{"compound": "Cd₂HgSeTe₂(11-20)", "space_group": "No. 156", "system": "4.5 Å thick film", "method": "GGA-PBE", "remark": "doubtful: it includes the strain energy of another functional's geometry", "surface energy σ [J m-2]": 0.12}